| compound | symmetry | system | method | remark | result |
|---|---|---|---|---|---|
| dissociation of adsorbed SiHCl3 into adsorbed SiHCl2 and Cl on PF3-precovered Co/Si-terminated CoSi(100) (4.3 PF3/nm²) | - | surface cell area 1.17 nm² | RPBE//rev-vdW-DF2 | the saddle has no imaginary mode on a rigid slab; an earlier saddle may be higher; it binds differently on the clean surface | TS energy shift, covered minus clean surface, gas-referenced 2.84 eV |
| reaction HfH(cyclo[CCHCHCHCH])(NH)Cl* → HfH(NH)Cl* + cyclo[CCHCHCHCH]* on Hf/N-terminated HfN(100) | - | - | rev-vdW-DF2 | this method puts whole depositions too far uphill | reaction energy relative to isolated adsorbed species, without coadsorbate interactions 1.03 eV |
| wurtzite ZnO | - | Sn–Si defect pair (Sn_Zn–Si_Zn), charge +2, Cs symmetry, local vibrational mode: the 2nd highest of 6 | RPBE at r2SCAN's lattice | its lab check passed, but had no case like this | mode frequency (harmonic) 845 cm⁻¹ |
| Al | Fm-3m | atomic O adsorbate on the (111)-oriented surface, unreconstructed vicinal (332), close-packed B-type steps (triangular microfacet), terrace width 13.1 Å, one O per 8.5 Å of step length, O in an fcc site at the step, bound to 2 step-edge and 1 terrace Al | DFT (PBEsol) | not checked against measurements | energy relative to the most stable terrace site 0.02 eV |
| H-Ge(111) surface with each top Ge atom singly terminated | - | etch step (*Ge)SiH(OH)2 + HF(g) + H2O(g) → *GeH + H2O(g) + SiHF(OH)2(g) (HF breaking the last Si-Ge back bond, with H2O as the proton's relay), 1.25 nm² surface cell | transition-state theory on HSE06-D3(BJ)//r2SCAN+rVV10 | r2SCAN+rVV10 missed its lab check on barriers | log₁₀ of the surface reaction rate constant k (s⁻¹) from the adsorbed state at 25 °C -7.8; log₁₀ of the surface reaction rate constant k (s⁻¹) from the adsorbed state at 250 °C 0.3; log₁₀ of the surface reaction rate constant k (s⁻¹) from the adsorbed state at 600 °C 4.6 |
| SiHCl2 adsorbed on Si-terminated tetragonal MoSi2(112) precovered with 3.6 (Cp) per nm² | - | surface cell area 1.65 nm² | RPBE//rev-vdW-DF2 | the same calculation in rev-vdW-DF2 missed its lab check on clean surfaces; the layer rearranges into a higher form than its reference, and a lower one may exist; an adsorbed state may be short-lived; the search may have missed a lower arrangement of the layer; the clean surface's cell may differ in width | change in adsorption energy relative to the clean surface (positive = weaker binding) 1.66 eV |
| amorphous In-Zn oxide (In:Zn = 1:5) | - | O atom (neighbours Zn at 1.84 Å (which has 3 O), Zn at 1.96 Å (4 O), Zn at 1.99 Å (3 O), Zn at 2.03 Å (4 O); 1.88 Å from the defect) at an O vacancy (charge 0; the missing O was bonded to 1 In and 4 Zn; nearest metals Zn at 1.7 Å, Zn at 1.7 Å, In at 2.3 Å, Zn at 2.3 Å and Zn at 2.4 Å) | LAK with a full core hole on r2SCAN geometries | such values missed their lab check; a learned potential made the glass; it may ionize in a larger cell | chemical shift of the O K absorption edge onset vs. the same atom with the defect absent -0.32 eV; centre-of-gravity shift of the O K-edge absorption spectrum with respect to the same atom in the defect-free cell 0.27 eV |
| monoclinic HfO2 | - | vacancy–Mg defect pair (V_O–Mg_Hf), O sublattice position coordinated by 3 Hf atoms, mean separation 2.08 Å, total spin magnetization 1 μB (charge state -1), 0 μB (charge state -2), metastable state of the -2 defect | HSE06 + one-dimensional multiphonon theory | such values missed their lab check badly, and real capture can be far faster | direct NMP electron capture cross section, 300 K, charge state -1 1.2e-17 cm²; direct NMP electron capture cross section, 150 K, charge state -1 2.8e-18 cm²; direct NMP electron capture cross section, 450 K, charge state -1 2.3e-17 cm²; direct multiphonon electron capture coefficient at 300 K for the defect in charge state -1 1.1e-10 cm³/s; thermal activation energy of σn near 300 K, electron capture at q = -1 0.05 eV |